Simulation summary

With HSE06, we obtain for tetragonal lithium copper zinc telluride LiCuZnTe$_2$ (#115) (spin polarization neglected) a calculated least direct gap of 0.88 eV and a density of 5.35 g/cm³. With r2SCAN, we obtain for YbPtZnGa (Pnma) a formation energy of -0.82 eV per atom. With r2SCAN, we obtain for the (111) face of orthorhombic AlCaBO$_4$ (#62) (remark: perhaps lowered by a distortion) a surface energy of 1.30 J/m². Calculations on tetragonal zinc beryllium telluride ZnBeTe$_2$ (#115) with r2SCAN+rVV10 yield a bulk modulus of 57 GPa. Calculations on the (331) face of cubic Mg-Hf-Ir compound MgHfIr$_2$ (#225) with r2SCAN yield a work function of 4.15 eV. With r2SCAN, we obtain for the (10$\bar{1}$4) face of trigonal Al$_2$Ir$_2$Os$_4$ZrHf$_2$Si (#164) a surface energy of 2.50 J/m². With HSE06 (on a learned potential's structures, which DFT didn't relax again where its forces were small, with any size correction from that potential's own relaxations, and in HSE06's lattice), we obtain for Ba5Ta4O15 (R-3m) (ion: Cu, by: interstitial, directions: 1) a migration barrier for interstitial Cu along the easiest path, by HSE06 of 2.52 eV. With HSE06, we obtain for hexagonal potassium copper zirconium oxide KCu$_3$Zr$_2$O$_6$ (#193) a calculated band gap of 3.44 eV. With r2SCAN, we obtain for cubic Cu-Al compound Cu$_7$Al (#225) a bulk modulus of 156 GPa. Calculations on orthorhombic Lu-Pt-Al compound LuPtAl (#62) with r2SCAN yield a shear modulus of 44 GPa and a Young's modulus of 118 GPa. Calculations on Mg15BeSnSi15As24P8 (P1) with r2SCANh yield a formation energy of -0.44 eV per atom. With HSE06, we obtain for rhombohedral Al$_4$B$_6$O$_{15}$ (#146) a calculated least direct gap of 7.94 eV.